Calculated properties

[MACE-MPA-0+D3(BJ) (machine-learned potential)] YSc2N3 [C2/m], +1.5% biaxial strain in the (001) plane, other dimensions held: elastic strain energy = 8.066 meV per atom, ⟨σ_∥⟩ (tension positive) = 6.834 GPa
[PET-OMAD-S+D3(BJ) (machine-learned potential)] WMoS4 [P-6m2], +2% biaxial strain in the (0001) plane: elastic strain energy = 12.39 meV per atom, ⟨σ_∥⟩ (tension positive) = 5.822 GPa